r2SCAN run on amorphous-phase InGaZnO₄, O atom (bonded to 2 In, 1 Ga and 1 Zn; 3.99 Å from the defect) at an O vacancy holding one H (charge +1; as H on metal; the missing O was bonded to 2 Ga and 1 Zn; nearest metals Zn at 2.2 Å, Ga at 2.2 Å, Ga at 2.4 Å, Zn at 2.8 Å and Ga at 3.2 Å) (remark: such values missed their lab check; a learned potential made the glass) finished: ¹⁷O C_Q = 2.50 MHz, η_Q = 0.67